Within harmonic transition-state theory on optB88-vdW//rev-vdW-DF2, the reaction MoO2F* → MoO2* + F* on Mo(110) precovered with 16.9 Si per nm² (1.12 nm² cell) (remark: the same calculation in rev-vdW-DF2 missed its lab check on clean surfaces' barriers; the surface itself rearranges; the layer rearranges into a higher form than its reference, and a lower one may exist; an adsorbed state may be short-lived; the barrier may be too high, as the path starts above the reactants' lowest state) is found to have a 200 °C forward rate constant, log10(k/s⁻¹) of 5.1, a 300 °C forward rate constant, log10(k/s⁻¹) of 6.5 and a 400 °C forward rate constant, log10(k/s⁻¹) of 7.5.
Ru(cyclo-C(CH2)CHCHCHCH)* → Ru* + cyclo-C(CH2)CHCHCHCH* on Ru(0001) was studied in harmonic transition-state theory on rev-vdW-DF2 (remark: this method missed its lab check on barriers; DFT didn't follow the whole path), where its 200 °C forward rate constant, log10(k/s⁻¹) equals 8.4, its 300 °C forward rate constant, log10(k/s⁻¹) equals 9.2, its 400 °C forward rate constant, log10(k/s⁻¹) equals 9.7 and its log10 of the reverse rate constant in s⁻¹ at 300 °C, per site at unit coverages equals 5.0.
Within harmonic transition-state theory on rev-vdW-DF2, the reaction Ir(MeCp)* → Ir* + (MeCp)* on Ir(111) (remark: this method missed its lab check on barriers; DFT didn't follow the whole path) is found to have a 200 °C forward rate constant, log10(k/s⁻¹) of -1.8, a 300 °C forward rate constant, log10(k/s⁻¹) of 0.4, a 400 °C forward rate constant, log10(k/s⁻¹) of 1.9 and a log10 of the reverse rate constant in s⁻¹ at 300 °C, per site at unit coverages of 7.9.
the reaction (EtCp)* → cyclo[C(CHCH3)CHCHCHCH]* + H* on Si-terminated CoSi2(111) was studied in harmonic transition-state theory on rev-vdW-DF2 (remark: this method missed its lab check on barriers; the barrier may be too low, as DFT didn't follow the whole path), where its 200 °C forward rate constant, log10(k/s⁻¹) equals 4.2, its 300 °C forward rate constant, log10(k/s⁻¹) equals 5.7, its 400 °C forward rate constant, log10(k/s⁻¹) equals 6.7 and its log10 of the reverse rate constant in s⁻¹ at 300 °C, per site at unit coverages equals 4.6.
Within harmonic transition-state theory on r²SCAN+rVV10//rev-vdW-DF2, the reaction acac* + H2O2* → Hacac* + OOH* on Rh(111) (Hacac: acetylacetone (enol), acac: acetylacetonate) (remark: the same calculation in rev-vdW-DF2 missed its lab check on barriers; the path may rise further; only an estimate, as no saddle converged; the slab's lower magnetic state isn't used) is found to have a 200 °C forward rate constant per site at unit coverages, log10(k/s⁻¹) of 12.8, a 300 °C forward rate constant per site at unit coverages, log10(k/s⁻¹) of 12.7 and a 400 °C forward rate constant per site at unit coverages, log10(k/s⁻¹) of 12.6.
the reaction MoO(OH)Br2* → MoOBr2* + OH* on Mo/N-terminated β-Mo2N(001) was studied in harmonic transition-state theory on r²SCAN+rVV10//rev-vdW-DF2 (remark: the same calculation in rev-vdW-DF2 missed its lab check on barriers), where its 200 °C forward rate constant, log10(k/s⁻¹) equals 2.6, its 300 °C forward rate constant, log10(k/s⁻¹) equals 4.5, its 400 °C forward rate constant, log10(k/s⁻¹) equals 5.8 and its log10 of the reverse rate constant in s⁻¹ at 300 °C, per site at unit coverages equals 12.0.
Ta(NH3)F(ads) → Ta(NH3)(ads) + F(ads) on ε-TaN(10-11) (N termination) was studied in harmonic transition-state theory on r²SCAN+rVV10//rev-vdW-DF2 (remark: the same calculation in rev-vdW-DF2 missed its lab check on barriers), where its 200 °C forward rate constant, log10(k/s⁻¹) equals 1.7, its 300 °C forward rate constant, log10(k/s⁻¹) equals 3.6, its 400 °C forward rate constant, log10(k/s⁻¹) equals 4.9 and its log10 of the reverse rate constant in s⁻¹ at 300 °C, per site at unit coverages equals 5.9.
adsorbed MoF2 + adsorbed H → adsorbed MoF + adsorbed HF on Si-terminated tetragonal MoSi2(112) was studied in harmonic transition-state theory on rev-vdW-DF2 (remark: this method missed its lab check on barriers; the surface itself rearranges), where its 200 °C forward rate constant per site at unit coverages, log10(k/s⁻¹) equals 8.5, its 300 °C forward rate constant per site at unit coverages, log10(k/s⁻¹) equals 9.4, its 400 °C forward rate constant per site at unit coverages, log10(k/s⁻¹) equals 10.0 and its log10 of the reverse rate constant in s⁻¹ at 300 °C, per site at unit coverages equals 6.2.